DFT results

Formula	Symmetry	Case	Method	Remark	Result
rhombohedral Al₆As₆GaSb	R3m	-	PBE	-	cell volume per atom 24 Å³ per atom
LuGdIn2	Fm-3m	-	MACE-MPA-0 (machine-learned potential)	-	bulk modulus K 57 GPa
NbSi2C3	P3m1	-	PET-MAD-S 1.6 (machine-learned potential)	-	bulk modulus K 204 GPa
beta-Mo₂O₈Zr	-	uniaxial strain ∥ [100]: +2%	HSE06@PBE	-	theoretical bandgap energy 4.6 eV
tetragonal O₄TiV	I4̄m2	initially of Imm2 symmetry	SevenNet-0 (machine-learned potential)	-	total-energy difference E − E_Pmc21 -4.69 meV/atom
rhombohedral Ge₂MgO₆Zn	R3	cell parameters taken from MgZnSn₂O₆	PBE	-	theoretical lowest direct bandgap 1.632 eV
InB3N4	P-43m	-	PBE0	-	theoretical lowest direct bandgap 5.437 eV
WN	P63mc	-	LDA	doubtful: the average over energy may be far from the value at the Fermi level itself, and can even change the other way	mean density of states in a window of roughly ±0.4 eV centred on E_F 0.383 states/eV per atom